First-principles data

Y2Co15Ga2(10-11) in R-3m; r2SCAN meta-GGA; surface energy: 2.0 J/m²
YSn2 in Cmcm, (041) surface; DFT (PBEsol); surface energy: 1.1 J/m²
Heusler ScNi2Al(210), spin-restricted; DFT (PBEsol); surface energy: 2.0 J/m²
V5SiC2(213) in I4/mcm; r2SCAN meta-GGA; surface energy: 3.0 J/m²
rock-salt CdTe in Fm-3m, (311) surface; r2SCAN+rVV10; surface energy: 0.6 J/m²
InMo3Te3(21-30) in P63/m; r2SCAN+rVV10; surface energy: 0.3 J/m²
La2Au5Ge3 in Ibam, (120) surface; r2SCAN meta-GGA; surface energy: 0.9 J/m²
Lu2Au2Sn(110) in P4/mbm; r2SCAN meta-GGA; surface energy: 1.2 J/m²
Gd2Sb(112) in I4/mmm; r2SCAN+rVV10; surface energy: 0.9 J/m²
ScHfN(10-12) in P3m1; r2SCAN meta-GGA; surface energy: 1.7 J/m²
Ba8ZrTi7O24(114) in I4mm; r2SCAN meta-GGA; surface energy: 1.2 J/m²
Fe14AlGe(110) in Cmmm; r2SCAN meta-GGA; surface energy: 2.3 J/m²
Co8Pt in I4/mmm, (301) surface; r2SCAN+rVV10; surface energy: 2.5 J/m²
Cu2ZnSiSe2S2(010) in Pmn21; r2SCAN meta-GGA; surface energy: 0.2 J/m²
HfNbC(010) in Pmn21; r2SCAN meta-GGA; surface energy: 3.1 J/m²
YPdSn2(041) in Cmcm; r2SCAN meta-GGA; surface energy: 0.7 J/m²
Ti3Se4(10-10) in P63/m; r2SCAN meta-GGA; surface energy: 0.6 J/m²
ZrNiGe2 in Pbam, (111) surface, no spin; r2SCAN meta-GGA; surface energy: 1.5 J/m²
YPtBi(110) in F-43m; r2SCAN+rVV10; surface energy: 1.3 J/m²
Sc2Pt(201) in Pnma; r2SCAN meta-GGA; surface energy: 1.4 J/m²
TmZr5 in P-62m, (30-32) surface; r2SCAN meta-GGA; surface energy: 1.8 J/m²
CuCr2S4(210) in Fd-3m; r2SCAN meta-GGA; surface energy: 0.9 J/m²
TbMn2Si2(105) in I4/mmm; r2SCAN meta-GGA; surface energy: 1.6 J/m²
Y5Te3(100) in Pnma; r2SCAN meta-GGA; surface energy: 0.8 J/m²